First-principles data

Within r2SCAN meta-GGA, Zr substituting for Ba in rhombohedral BaBiO3 (R-3) (1 in 8) is found to have a ΔE_sub of -1.4 eV. Within HISS, a (001)-oriented surface of HfCoGe (Pnma, #62) (10.7 Å slab) is found to have a calculated band-gap energy of 0.0 eV.